First-principles data

CsRbLiDyBr6 (Pmmm)
functional: hybrid DFT (HSE06)
highest spin moment of any atom: 4.979 Bohr magnetons

Ni2SnO4 (Fd-3m)
functional: DFT (PBEsol)
highest spin moment of any atom: 1.518 Bohr magnetons
Poisson's ratio (Hill): 0.382
polycrystalline longitudinal sound velocity: 6.186 km/s
v_t (polycrystal): 2.701 km/s
Debye temperature Θ_D from the average sound velocity: 408.9 K

BaCoTaO5 (C2/c)
functional: hybrid DFT (HSE06)
highest spin moment of any atom: 3.037 Bohr magnetons

(001) rock-salt CrN surface, thickness t = 18.2 Å
functional: hybrid DFT (HSE06)
remark: not the ground state
highest spin moment of any atom: 2.929 Bohr magnetons

(110) MnGa2O4 surface (C2/m), thickness t = 14.3 Å
functional: DFT (r2SCAN)
remark: not the ground state
highest spin moment of any atom: 4.370 Bohr magnetons

MoBiF6 (R-3)
functional: AM05
highest spin moment of any atom: 2.538 Bohr magnetons

Mo2C, (11-20) film, about 10 Å thick, with Cr for the outermost Mo
functional: hybrid DFT (HSE06)
remark: doubtful: the result may owe much to the strain of another method's geometry
highest spin moment of any atom: 2.706 Bohr magnetons

fergusonite GdNbO4
functional: TASK
highest spin moment of any atom: 6.749 Bohr magnetons

Al2V2O7 (C2/c), (001) surface, 9.7 Å film
functional: DFT (PBEsol)
highest spin moment of any atom: 0.984 Bohr magnetons

(11-20) CsCrTe2 surface (R-3m), thickness t = 4.1 Å
functional: DFT (PBEsol)
highest spin moment of any atom: 3.103 Bohr magnetons

UV2O6 (P-31m)
functional: DFT (r2SCAN)
highest spin moment of any atom: 1.158 Bohr magnetons

BaAgVTe3 (P21/m)
functional: HISS
highest spin moment of any atom: 2.232 Bohr magnetons